[RuO2(C4H4O6)(H2O)] in water, trigonal bipyramidal, triplet, ligand bound by 1 alcohol O and 1 carboxyl O, protonated at alcohol O and carboxyl O; ligand, in any protonation state: L-tartrate / B3LYP-D4/C-PCM with 12 explicit outer waters / d_mean(Ru–O_alc): 1.874 Å / average bond distance between Ru and the carboxyl O of the ligand: 2.024 Å / ⟨r(Ru–O_oxo)⟩: 1.711 Å / Ru–water bond distance (avg.): 2.064 Å / number of hydrogen bonds accepted from the solute by outer-shell water molecules: 4 / number of solute–outer water hydrogen bonds with the solute as acceptor: 3